1. monoclinic hafnium oxide (P2₁/c), Sc on the Hf site neighboring S on the O site, charge 0, spin 1/2, on the O site with 3 Hf at a mean 2.08 Å, about C1 symmetry, nucleus: S with 2 O at 2.35 to 2.62 Å, 1 Sc at 2.41 Å and 3 Hf at 2.44 to 2.85 Å, part of the defect and with the most spin: PBEsol on HSE06 geometries (remark: this charge is never the stable one; the isotropic part lacks core polarization) isotropic hyperfine parameter a for ³³S 32.0 MHz, b(³³S) [A∥ = a + 2b] 52.0 MHz